Simulation summary

Formula; Case; Theory; Remark; IR intensity per cell with the field normal to the surface [km/mol]
SiO2(101) (α-cristobalite, 4.9 single silanols/nm²); band of the O-H stretch of OH bonded to Si (one mode per cell) at the reacting site after the step O-HfCl3* + H2O2 → O-HfCl2(OOH)* + HCl (earlier: HfCl4 binds at O-H and loses Cl as HCl), 1.6 nm² cell; rev-vdW-DF2; "not checked against measurements; the product may have lower forms"; 2.7